DFT results

Q: What does r2SCAN+rVV10 give for the neutral copper vacancy in orthorhombic CuAu (Pmma, orthorhombic) (supercell size: 32 atoms)?
A: The density of states within about 0.4 eV of the Fermi level is 0.270 states/eV per atom.

Task: estimate the vdW-DF3-opt2 result for a neutral Ni interstitial in SrNiGe2 (P2/m) (32-atom cell).
Answer: density of states within about 0.4 eV of the Fermi level 0.458 states/eV per atom

Task: estimate the optB88-vdW result for cubic Ir7Ta (Fm-3m, cubic).
Answer: density of states within about 0.4 eV of the Fermi level 0.741 states/eV per atom

Task: estimate the r2SCAN+SOC result for a hafnium substitutional on strontium (site 1 of 2) in rhombohedral CuSr2Ba (R3m, rhombohedral) (1-in-14 replacement).
Answer: density of states within about 0.4 eV of the Fermi level 1.060 states/eV per atom

Q: What does r2SCAN+SOC give for tetragonal Bi7Hf4Sb (I-42m, tetragonal) (remark: doubtful)?
A: The density of states within about 0.4 eV of the Fermi level is 0.353 states/eV per atom.

Task: estimate the mBEEF result for rhombohedral Cr7Mo6 (R-3m, rhombohedral).
Answer: density of states within about 0.4 eV of the Fermi level 1.044 states/eV per atom

Task: estimate the rev-vdW-DF2 result for tetragonal W3V3N4 (P4mm, tetragonal).
Answer: density of states within about 0.4 eV of the Fermi level 0.496 states/eV per atom

Q: What does r2SCAN+SOC give for the neutral zirconium vacancy (site 2 of 2) in hexagonal Zr3CaN4 (P63/mmc, hexagonal) (supercell size: 48 atoms)?
A: The density of states within about 0.4 eV of the Fermi level is 0.205 states/eV per atom.